At the HSE06 level, RbNaZrO3 (space group C2/c) shows a calculated electronic band gap of 5.35 eV.